Calculated properties

Lu₄PtTe₄ (P-43m)
functional: r2SCAN+rVV10, from the optical spectrum
plasma frequency ωp of the free electrons: 3.69 eV

NaAl₅Ge (P4/nmm), wavelength: 633, thickness: 10
functional: r2SCAN+rVV10, from the optical spectrum
plasma frequency ωp of the free electrons: 6.46 eV

Ca₃In (Fm-3m)
functional: r2SCAN, from the optical spectrum
plasma frequency ωp of the free electrons: 3.32 eV

LiMgSn (P6₃/mmc)
functional: r2SCAN+rVV10, from the optical spectrum
plasma frequency ωp of the free electrons: 7.15 eV